With r²SCAN, we obtain for Ti2ZnN (space group R-3m) a plasma frequency of 3.85 eV, a rms Fermi velocity of 3.46 ×10⁵ m/s, a resistivity times mean free path of 12.6 ×10⁻¹⁶ Ω m², a lowest plasma frequency of 3.60 eV, a highest plasma frequency of 3.97 eV and a resistivity times mean free path along best axis of 11.5 ×10⁻¹⁶ Ω m².
With r²SCAN, we obtain for Sr12Au6In (space group Im-3) a plasma frequency of 1.78 eV, a rms Fermi velocity of 2.37 ×10⁵ m/s and a resistivity times mean free path of 39.9 ×10⁻¹⁶ Ω m².